Calculated properties

transition-state theory on ωB97M-V//r2SCAN+rVV10 gives (cyclopentadienyl)tris(dimethylamido)hafnium adsorbed on a full inhibitor layer of octylphosphonic acid (bound by OctPO3H2 + OH* → PC8H17O3* + H* + H2O; 5.0 per nm²) on a-HfO2 slab with 6.7 surface OH per nm² (1.19 nm² cell, gas at 10 Pa) (remark: not checked against measurements; one patch of a glass that a learned potential made; the reference layer relaxed to a lower form; with estimated vibrations) a log₁₀ of the equilibrium fractional surface coverage of the undissociated molecule at 250 °C, reactions excluded of -9.1.